Calculated properties

| crystal | symmetry | method | Cs-site bond length averaged over the 6 nearest neighbours [angstrom] |
|---|---|---|---|
| AuClCsI | Cm | PBEsol | 3.655 |